When an In-vacancy defect near the interface of pseudomorphically strained In0.5Ga0.5As on InP(001) (0.8 Å into the InP from interface 1, at a site bonded to 2 As + 2 P) is calculated with HISS (remark: one site in one model; the defect moves or rebonds away from this site; not converged with the cell's size; the same calculation in HSE06 missed its lab check), the (+3/+1) charge transition level above the VBM of In0.5Ga0.5As is 0.13 eV and the (+1/-2) charge transition level above the VBM of In0.5Ga0.5As is 0.66 eV.